Task: estimate the ωB97M-V//ωB97X-D3(BJ) result for gaseous BCl(OEt) (name: chloro(ethoxo)boron).
Answer: Cl(3p) character of the attached electron's orbital after anion fragmentation 97 % and RMS radius of the excess-electron orbital in the fragmented anion 1.3 angstrom

Q: What does ωB97M-V//ωB97X-D3(BJ) give for gaseous SiCl3(NH3) (name: amminetrichlorosilicon)?
A: The Cl(3p) character of the attached electron's orbital after anion fragmentation is 36 %, the Si(3s) character of the attached electron's orbital after anion fragmentation is 32 %, the Si(3p) character of the attached electron's orbital after anion fragmentation is 28 % and the RMS radius of the excess-electron orbital in the fragmented anion is 2.0 angstrom.